Simulation summary

According to PBEsol on r2SCAN+rVV10 geometries, a suspended 10-cation-layer-thick TiO2 membrane cut parallel to the (110) plane of anatase (I41/amd) (unpassivated) (remark: not checked against measurements; these methods wrongly put other TiO2 phases below rutile) has an energy difference ΔE relative to the bulk tetragonal rutile (P42/mnm) phase of 313.7 meV per cation and a ΔE_bulk of the parent crystal vs. rutile (P42/mnm) of -63.4 meV per cation.